Within DFT-r2SCAN, Cr substituting for Zn in Cu2ZnSiS4 (Pmn21) (1 in 4) is found to have a cell parameter a of 7.403 Å, a lattice constant b of 6.346 Å, a c of 6.134 Å, a ⟨dNN⟩ (dopant site, 4-fold coordination) of 2.398 Å and a lattice volume change on a per-atom basis of 0.535 %.